1. substitutional F on the O site in amorphous In-Zn-O (In:Zn = 5:1), O site, d(In–O) = 2.09, 2.10, 2.16 Å in the defect-free cell, EF = E_CBM, chemical potentials from ½F2 and ½O2: HISS (remark: a learned potential made the glass; not checked against measurements; one site in one model; may include the glass's own relaxation; the ion has left its site, so it's more like an interstitial near a neutral vacancy) E_f (q = -1) 0.63 eV
2. clean (111) facet of Cu, reaction Ru(EtCp)2 → C14H17Ru* + H* (by C-H scission; Ru(EtCp)2 = bis(ethylcyclopentadienyl)ruthenium) at a full inhibitor layer of hexanethiol (bound by HexSH → C6H13S* + ½ H2; 6.1 per nm²), cell footprint 1.48 nm², gas pressure set to 10 Pa: transition-state theory on optB88-vdW//r²SCAN+rVV10 (remark: not checked against measurements; a surface atom is drawn up, over an unknown barrier; from a constrained structure, not a true saddle; with estimated vibrations) Arrhenius activation energy Ea with the adsorbed state as initial state, T = 250 °C 5.53 eV, log10 of the first-order rate constant for reaction of the adsorbed species, in s⁻¹, at 250 °C -39.4, log10 of the reactive sticking probability at 250 °C -53.2
3. an isolated pair of neutral Ne and Os atoms, lowest electronic state found, the interaction energy over the bare nuclei's repulsion: scalar-relativistic r²SCAN (remark: not checked against measurements) Coulomb screening function at an internuclear distance of 0.25 Å 0.166, Coulomb screening function at an internuclear distance of 0.3 Å 0.128, Coulomb screening function at an internuclear distance of 0.35 Å 0.0991, Coulomb screening function at an internuclear distance of 0.4 Å 0.0785, Coulomb screening function at an internuclear distance of 0.45 Å 0.0631, Coulomb screening function at an internuclear distance of 0.5 Å 0.0510
4. indium gallium oxide (amorphous, 3 In per 1 Ga), In atom (bonded to 6 O at 2.04 to 2.30 Å), defect-free quenched configuration #3: HSE06 on r²SCAN geometries (remark: such values missed their lab check, which had only other elements; a learned potential made the glass) ¹¹⁵In C_Q 212 MHz
5. cubic wolfram (space group Im-3m), Br–vacancy complex, equilibrated vacancies, P_HBr = P_H2 = 1 bar, provided no compound phase forms: r²SCAN+rVV10 on rescaled r²SCAN geometries (remark: not checked against measurements) log₁₀ ceq (dissolved Br atoms per host atom, T = 100 °C) -75.9, log₁₀ ceq (dissolved Br atoms per host atom, T = 400 °C) -43.9, log₁₀ ceq (dissolved Br atoms per host atom, T = 800 °C) -29.0
6. Si (space group Fd-3m), interstitial C at the perfect screw dislocation, Burgers vector 1/2⟨110⟩, line along ⟨110⟩, core structure: glide set, reconstructed with a double period, one defect per 15.4 Å of line: DFT-r2SCAN (remark: not checked against measurements) charge transition level ε(+1/0) in the bulk, relative to the VBM 0.12 eV, charge transition level ε(0/-1) in the bulk, relative to the VBM 0.69 eV
7. amorphous mixed oxide of indium, gallium and zinc in the atomic proportions 5:1:6, Zn atom (bonded to 4 O; 2.42 Å from the defect) at interstitial H (charge -1; as a hydroxyl; nearest metals Zn at 2.4 Å, Zn at 2.5 Å, In at 2.5 Å, Zn at 2.5 Å and In at 2.9 Å): LAK on r²SCAN geometries (remark: such values missed their lab check; a learned potential made the glass; metals trap two of the electrons, and in HSE06 such forms are almost never as stable as charge +1; includes a lasting rearrangement of the glass) ⁶⁷Zn NQCC (C_Q) -23.5 MHz
8. self-trapped holes (a peroxide at charge +2) in amorphous InGaZnO4 (cooled at 3 K/ps), on atoms within a few Å of an O site at the top of the valence band, originally bonded to Ga at 1.86 Å, Zn at 2.01 Å, Ga at 2.08 Å, Zn at 2.16 Å: DD-PBE0 (remark: a learned potential made the glass; not checked against measurements, and a related check on crystals missed; a single hole may be bound too weakly; one site in one model; includes a lasting rearrangement of the glass) effective U of the defect -0.25 eV